Simulation summary

DFT-r2SCAN run on MnGeO4 [Pmn2_1, orthorhombic], temperature: 300, grain: 20 finished: relative weight of four-phonon processes in the scattering of heat-conducting phonons at 300 K (r2SCAN Boltzmann transport) = 2.8 %, phonon MFP at 50% of cumulative κ_L at 300 K from the Boltzmann transport equation with r2SCAN = 83.7 nm
r²SCAN+rVV10 run on VMg3S4 [I4/mmm, tetragonal], temperature: 300 finished: relative weight of four-phonon processes in the scattering of heat-conducting phonons at 300 K (r2SCAN Boltzmann transport) = 13.0 %, phonon MFP at 50% of cumulative κ_L at 300 K from the Boltzmann transport equation with r2SCAN = 82.0 nm
DFT-r2SCAN run on Ag6GeSi2O9 [P2_12_12_1, orthorhombic], temperature: 300 finished: relative weight of four-phonon processes in the scattering of heat-conducting phonons at 300 K (r2SCAN Boltzmann transport) = 9.9 %, phonon MFP at 50% of cumulative κ_L at 300 K from the Boltzmann transport equation with r2SCAN = 15.2 nm
DFT-r2SCAN run on Cd3V2O8 [P21/c], temperature: 300 finished: relative weight of four-phonon processes in the scattering of heat-conducting phonons at 300 K (r2SCAN Boltzmann transport) = 23.4 %, phonon MFP at 50% of cumulative κ_L at 300 K from the Boltzmann transport equation with r2SCAN = 5.6 nm
r²SCAN+rVV10 run on Al4AgK2RbO8 [P2_12_12_1, orthorhombic], temperature: 300 finished: relative weight of four-phonon processes in the scattering of heat-conducting phonons at 300 K (r2SCAN Boltzmann transport) = 16.9 %, phonon MFP at 50% of cumulative κ_L at 300 K from the Boltzmann transport equation with r2SCAN = 1.5 nm
r²SCAN+rVV10 run on VSbO3 [R-3, rhombohedral], temperature: 300 finished: relative weight of four-phonon processes in the scattering of heat-conducting phonons at 300 K (r2SCAN Boltzmann transport) = 2.8 %, phonon MFP at 50% of cumulative κ_L at 300 K from the Boltzmann transport equation with r2SCAN = 131.6 nm
DFT-r2SCAN run on MnBaO3 [P6_3cm, hexagonal], temperature: 300 finished: relative weight of four-phonon processes in the scattering of heat-conducting phonons at 300 K (r2SCAN Boltzmann transport) = 15.3 %, phonon MFP at 50% of cumulative κ_L at 300 K from the Boltzmann transport equation with r2SCAN = 22.9 nm
r²SCAN+rVV10 run on Bi2PbTe4 [R-3m, rhombohedral], temperature: 300 finished: relative weight of four-phonon processes in the scattering of heat-conducting phonons at 300 K (r2SCAN Boltzmann transport) = 8.9 %, phonon MFP at 50% of cumulative κ_L at 300 K from the Boltzmann transport equation with r2SCAN = 31.2 nm